Q: What does r2SCAN molecular dynamics give for the recoil ejection of AlF from the surface of initially clean Al(110) surface with F at a coverage of 8.9 × 10¹⁴ cm⁻² (kick along the outward normal to the group AlF as a whole with ligands that it shared with its neighbours, which has 7 Al-Al and 1 F-Al bonds to the surface and whose Al lies 4.31 Å below the highest atom, 0.90 nm² cell at 0 K) (remark: not checked against measurements)?
A: The outward kinetic energy left to the AlF once it has escaped (estimated after a recoil of 6.032 eV) is 0.52 eV, the outward kinetic energy left to the AlF once it has escaped (estimated after a recoil of 6.345 eV) is 0.34 eV and the outward kinetic energy left to the AlF once it has escaped (estimated after a recoil of 6.694 eV) is 0.34 eV.

Task: estimate the r2SCAN meta-GGA result for a Ga atom (bonded to 4 O; 3.62 Å from the defect) at interstitial H (charge -1; as a hydroxyl; nearest metals Ga at 2.5 Å, Ga at 2.6 Å, Ga at 2.8 Å, Ga at 3.0 Å and Ga at 3.2 Å) in non-crystalline In-Ga oxide of metal composition In:Ga = 1:5 (remark: such values missed their lab check; a learned potential made the glass; metals trap two of the electrons, and in HSE06 such forms are almost never as stable as charge +1; includes a lasting rearrangement of the glass).
Answer: quadrupole coupling C_Q of ⁷¹Ga -19.5 MHz and field-gradient asymmetry η 0.53

Q: What does binary-encounter-Bethe (BEB) theory on G0W0 levels//ωB97X-D3(BJ) give for gaseous ZnMe2(SMe2) (name: (dimethyl sulfide)dimethylzinc) (remark: this method missed its lab check)?
A: The peak total electron-impact ionization cross section is 19.5 Å².

Task: estimate the HSE06 on r2SCAN geometries result for an In atom (bonded to 6 O; 3.64 Å from the defect) at an O vacancy holding one H (charge -1; as H on metal; the missing O was bonded to 3 In and 1 Zn; nearest metals In at 2.0 Å, In at 2.0 Å, Zn at 2.3 Å, In at 2.7 Å and Zn at 3.2 Å) in non-crystalline In–Ga–Zn oxide with [In]:[Ga]:[Zn] = 4:2:3 (remark: such values missed their lab check, which had only other elements; a learned potential made the glass; it may ionize in a larger cell; metals trap two of the electrons, and in HSE06 such forms are almost never as stable as charge +1).
Answer: quadrupole coupling C_Q of ¹¹⁵In 222 MHz

Q: What does HSE06 ΔSCF on r2SCAN+rVV10 geometries give for a surface Cu atom (bonded to O, and to Cl of the adsorbate; 0.7 Å below the adsorbate-free surface's top heavy atom) beside reacted SiH2Cl2 (split into ClH2Si (on Cu and O) and Cl (on Cu)) on clean Cu<sub>2</sub>O(111) surface (coverage 0.81 per nm²) (remark: its lab check passed, but had no case like this; another termination may be more stable; the surface is metastable, as it has a lower form; includes a rearrangement of the slab; its calibration, in a metal, may not carry over; other products may be lower; less sure for a transition metal in a compound)?
A: The core-level Cu 2p3/2 binding energy (from the vacuum level of the adsorbate-free surface, calibrated to one measured line) is 937.82 eV.

Task: estimate the ωB97M-V//ωB97X-D3(BJ) result for the gas-phase conversion of BCl(NH<sub>2</sub>)<sub>2</sub> to B(NH<sub>2</sub>)<sub>3</sub> via protonolysis by NH<sub>3</sub> with release of HCl (remark: this method missed its lab check on activation energies).
Answer: activation enthalpy at 298 K (from separated reactants, singlet path) 40.8 kJ/mol

Q: What does r2SCAN on r2SCAN+rVV10 geometries give for 2H-MoS<sub>2</sub> (P63/mmc) with 6.25% of the S atoms replaced by Te (2.3×10²¹ cm⁻³) (bulk layered crystal, periodic array of neutral dopants, at the undoped r2SCAN+rVV10 lattice, no spin-orbit coupling) (remark: not checked against measurements)?
A: The shift on doping of the lowest level into which the conduction band edge splits is -0.105 eV, the spectral weight of the lowest level into which the conduction band edge splits is 51 %, the shift on doping of the second-lowest level into which the conduction band edge splits is -0.019 eV, the spectral weight of the second-lowest level into which the conduction band edge splits is 30 %, the shift on doping of the third-lowest level into which the conduction band edge splits is 0.036 eV and the spectral weight of the third-lowest level into which the conduction band edge splits is 13 %.

Task: estimate the r2SCAN molecular dynamics result for the recoil ejection of O from the surface of pristine Ge(100) in the p(2×2) buckled-dimer reconstruction after an uptake of 1.6 O atoms nm⁻² (kick along the outward normal to the O atom, which has 2 O-Ge bonds to the surface and lies 0.10 Å below the highest atom, 1.28 nm² cell at 0 K, one trajectory after a recoil of 7.325 eV).
Answer: magnetic moment within the O's atomic spheres (at 5.93 fs) 0.00 μB, magnetic moment within the O's atomic spheres (at 13.09 fs) 0.00 μB, magnetic moment within the O's atomic spheres (at 22.77 fs) 1.20 μB, magnetic moment within the O's atomic spheres (at 34.34 fs) 1.31 μB, magnetic moment within the O's atomic spheres (at 47.28 fs) 1.37 μB and magnetic moment within the O's atomic spheres (at 63.71 fs) 1.41 μB